First-principles data

Al8CoCu3 in C2 was studied in GGA-PBE (remark: doubtful: it includes the strain energy of another functional's geometry), where its formation energy equals -0.22 eV per atom.
N3SiZr2 in P-3m1 was studied in GGA-PBEsol, where its formation energy equals -1.22 eV per atom.
In experiments on TiS (P63/mmc), the formation enthalpy is -271.96 kJ/mol, or -1.4093 eV/atom (NiAs type, 298 K). Within MS2, TiS in P63/mmc (remark: doubtful: it includes the strain energy of another functional's geometry) is found to have a formation energy of -1.50 eV per atom.
Pb2SSe in R-3m was studied in GGA-PBEsol, where its formation energy equals -0.55 eV per atom.
AlAs2Ga2N in Imm2 was studied in GGA-PBEsol, where its formation energy equals -0.31 eV per atom.
Within GGA-PBE, Mg3SeTe2 in C222 is found to have a formation energy of -0.89 eV per atom.
F7Li2Ni2 in Ima2 was studied in PBE+U, where its formation energy equals -2.48 eV per atom.
Within PBE+U, CaK2O12V4 in P4/mmm is found to have a formation energy of -2.54 eV per atom.
Within GGA-PBEsol, CoNiRu in Imm2 is found to have a formation energy of 0.10 eV per atom.
Within LAK, InN4Sc2Y in P1 (remark: doubtful: it includes the strain energy of another functional's geometry) is found to have a formation energy of -1.45 eV per atom.
A two-dimensional (2D) nanosheet of SSeW was studied in r²SCAN, where its formation energy equals -0.46 eV per atom.
Within r²SCAN, CdSc2O4 in I-4 is found to have a formation energy of -2.82 eV per atom.